First-principles data

r2SCAN+rVV10 run on Ge(001)-(2×1)-Cl surface, neutral S atom on Ge's site, 1.28 nm² cell (remark: the dopant has lost some of that site's bonds) finished: mean length of the S atom's bonds to the host (in the fourth atomic layer (between the dimer rows)) = 2.41 Å